Calculated properties

A neutral Zr vacancy in Al4Hf2ZrC6 (space group R-3m) (52-atom cell) was studied in DFT (r2SCAN), where its N(E) within ~0.4 eV of EF equals 0.251 states/eV per atom.
Within DFT (PBEsol), neutral copper at an interstitial site (Cuᵢ) in brownmillerite-type GaMnO₅Sr₂ (relative to the pure elements, supercell of 36 atoms) is found to have a formation energy E_f of 2.5 eV.
A freestanding sheet of Se₃TeW₂ was studied in HSE03 (remark: doubtful), where its E_vac − E_CBM equals 5.1 eV.
Within DFT (r2SCAN), S₂SeTe₃Zn₆ (space group Cm) is found to have a lattice parameter along the a axis of 15.22 Å, a length of lattice vector b of 4.104 Å and a unit-cell edge length c of 9.770 Å.
an AlLa₂Si(010) slab (space group Amm2) (11.2 Å thin film) was studied in hybrid DFT (HSE06), where its N(E) within ~0.2 eV of EF equals 0.770 states/eV per atom.
Within DFT (r2SCAN), Hf₅S₄Zr₃ (space group Cm) is found to have a mean Hf–neighbor distance (3 nearest neighbors) of 2.629 Å and a mean Zr–neighbor distance (3 nearest neighbors) of 2.643 Å.
Within optB88-vdW, antimony at the tantalum position (Sb_Ta) (site 2 of 2) in N₄Ta₂TiW (space group P3m1) (25% Sb doping) is found to have a N(E) within ~0.4 eV of EF of 0.303 states/eV per atom.
PdZrSb2 (space group P4/nmm) was studied in HSE12s+SOC, where its N(E) within ~0.2 eV of EF equals 0.286 states/eV per atom.
As₂ScY₂ (space group P4/mbm) was studied in OFR2, where its N(E) within ~0.4 eV of EF equals 0.723 states/eV per atom.
Within HSE12s, an AsFLaRh(101) slab (space group P4/nmm) (10.9 Å thin film) is found to have a N(E) within ~0.2 eV of EF of 0.243 states/eV per atom.
a Ta₃W(0001) slab (space group R3̄m) (3.8 Å thin film) was studied in DFT (PBEsol), where its work function Φ equals 3.9 eV.
Cu₃In (space group P6₃/mmc) was studied in AM05, where its calculated band gap equals 0.0 eV.